Computed values

## Ba2ZrTiO6 (barium zirconium titanium oxide) in Fm-3m, #225
PBEsol results
length of lattice vector a: 8.146 Å
ρ_calc: 6.264 g/cm3
average nearest-neighbor distance: 2.170 Å
mean interatomic distance between barium and its 12 nearest neighbouring atoms: 2.881 Å

## ZrSn4S10 (zirconium tin sulfide), P at the S position (site 2 of 5) in a sheet, 1 in every 20 substituted
optB86b-vdW results
remark: doubtful: it includes the strain energy of another functional's geometry
substitutional energy: 2.46 eV

## intermetallic LaPtInGa2 in P4/nmm, #129
r²SCAN results
length of lattice vector a: 4.438 Å
unit-cell edge length c: 10.94 Å

## rorisite (CaFCl) in P4/nmm, #129, neutral Cl vacancy defect, biaxially strained by +1.2% in the (001) plane, cell of 24 atoms
DD-PBE0 results
computed maximum gap around the Fermi energy: 5.221 eV
computed electronic gap between occupied and empty levels: 2.262 eV
net magnetic moment of the simulation cell (spin only): 1 μB
maximum site-projected spin moment: 0.024 μB

## intermetallic Hf6MnZn5 in Immm, #71
r²SCAN results
computed band-gap energy: 0.00 eV

## Sr2Mg2GaSn in P21/m
HSE06 results
computed band-gap energy: 0.00 eV

## Cr3NAs in I4/mcm
PBEsol results
remark: doubtful
formation energy: -0.40 eV per atom

## Ti2CrMnO8 in Cm
PET-OMat-S (machine-learned potential) results
bulk modulus B: 164 GPa

## intermetallic RuCoCu4Au3 in Imm2, #44
r²SCAN results
remark: doubtful: the cell and its end members may not have kept one structure
alloy formation enthalpy from the I4/mmm parent compounds RuCu4Au4 and RuCo4Cu4: 10.32 meV/atom

## NbSeI3 in C2/c, S substituting for Se, 1 in 8
HSE06+D3 results
computed maximum gap around the Fermi energy: 1.586 eV
computed electronic gap between occupied and empty levels: 1.586 eV

## La4SbP2Se in P2/m, #10, neutral Sb antisite on the Se site, calculated in a cell of 32 atoms
r²SCAN results
density of states N(E) averaged over approximately EF ± 0.4 eV: 0.271 states/eV per atom

## intermetallic MoMnIr2 in P4/mmm, #123, neutral Mo vacancy defect, calculated in a cell of 32 atoms
PBEsol results
remark: doubtful
density of states N(E) averaged over approximately EF ± 0.4 eV: 0.740 states/eV per atom
degree of spin polarisation around EF: -15.95 %
net magnetic moment of the simulation cell (spin only): 12.11 μB
maximum site-projected spin moment: 2.236 μB

## V2Nb2CN3(11-20) surface in P3m1, #156, 5.8 Å thick
HSE06 results
degree of spin polarisation around EF: -10.69 %
maximum site-projected spin moment: 1.361 μB

## CsTe4 (cesium telluride) in P21/c, #14, neutral Cs vacancy defect, Cs-rich limit, 40-atom supercell
HSE06 results
remark: doubtful: it includes the strain energy of another functional's geometry
E_form: 2.97 eV

## Sn2HfS2Se4, 2D slab
r²SCAN results
length of lattice vector a: 3.761 Å
unit-cell parameter b: 19.66 Å
out-of-plane distance between the outermost atoms: 3.196 Å

## SrMgAl4 in P6/mmm, (10-10) surface, 16.1 Å film
optB88-vdW results
density of states N(E) averaged over approximately EF ± 0.2 eV: 0.580 states/eV per atom